Calculated properties

r²SCAN+rVV10 run on trigonal ordered Cs₀.₅Li₁.₅HgS₂ (P3m1) finished: heat of formation = -0.96 eV per atom
r²SCAN run on hexagonal Tc₃Ti₃Ge₂Si (P-62m) finished: heat of formation = -0.81 eV per atom